DFT results

Task: estimate the revPBE result for CSi2O6 (C222).
Answer: effective mass of electrons 0.55 m0

Task: estimate the DFT (r2SCAN) result for tetragonal PbTiO3 (P4mm) (+1.6% uniaxial strain along [110]) (remark: doubtful).
Answer: effective mass of electrons 0.90 m0

Task: estimate the DFT (PBEsol) result for ordered Sc0.6In0.4N (I4/mmm) (under biaxial strain of +1.5% in the (110) plane, other dimensions fixed) (remark: doubtful: the gap is so narrow that the bands may be inverted).
Answer: effective mass of electrons 0.24 m0

Task: estimate the DFT (PBEsol) result for 2H delafossite copper gallium oxide (under biaxial strain of +3% in the (0001) plane, other dimensions fixed).
Answer: effective mass of electrons 0.43 m0

Q: What does DFT (r2SCAN) give for ordered Hf0.5Ti0.5Sn0.5Si0.5O4 (I-4m2) (at a pressure of 8 GPa)?
A: The effective mass of electrons is 2.38 m0.

Task: estimate the DFT (PBEsol) result for a sheet of ordered Hf0.5Zr0.5PF (remark: doubtful).
Answer: effective mass of electrons 0.47 m0

Q: What does SCAN give for KBaZrNbO6 (F-43m)?
A: The effective mass of electrons is 0.51 m0.

Task: estimate the DFT (PBE) result for Si2GeO6 (C222) (at a pressure of 20 GPa).
Answer: effective mass of electrons 0.53 m0